First-principles data

BiSb in P63mc, hexagonal by PBE (remark: doubtful: it includes the strain energy of another functional's geometry) → energy relative to the P2/m structure 95.56 meV/atom
Ge in P43212, tetragonal by CHGNet 0.3.0 (machine-learned potential) (remark: doubtful: it relaxed to a cell whose proportions differ from the given one's by over 8%) → shear modulus (Hill average) 6.77 GPa, Young's modulus (Hill average) 19.33 GPa, energy relative to the P63/mmc structure 42.30 meV/atom, Poisson's ratio (Hill average) 0.427, Vickers hardness (empirical estimate) 1.023 GPa, longitudinal speed of sound in a polycrystal 3.032 km/s; vs expt.: Ge (Fd-3m): shear modulus 54.5 GPa (isotropic aggregate from single-crystal elastic constants), Young's modulus 133 GPa (polycrystal, 298 K), Poisson's ratio 0.28, microindentation hardness 800 kgf/mm² (single crystal), longitudinal speed of sound 5.18 km/s (293 K)
Ta5NbN3 in Cm, monoclinic by PBE → energy of formation -0.9 eV/atom
In2GaP3 in P3m1, trigonal by HSE06 → calculated smallest direct gap 1.475 eV